DFT results

CuNb2O6 (P-1) by PBEsol+U (remark: not the ground state) -> largest on-site spin moment 0.746 μ_B, hole effective mass (harmonic mean over directions) 1.177 m_0
CsH2As (C2) by GGA-PBEsol -> minimum optical phonon frequency ω_min at the Γ point (imaginary modes negative) 52.03 1/cm, ⟨ε_∞⟩ 4.574, isotropically averaged refractive index n(λ → ∞) 2.139
Ga1 Li2 Mg2 O6 Tl1 (C2), biaxial ε_∥ = +1.5%, (001) plane by GGA-PBEsol -> strain energy per atom 3.793 meV/atom, half-trace of the in-plane stress tensor (compression negative) 3.972 GPa
B2 C8 Hg1 N8 (P-3m1) by r2SCAN+D3(BJ) -> cell volume per atom 16 Å^3/atom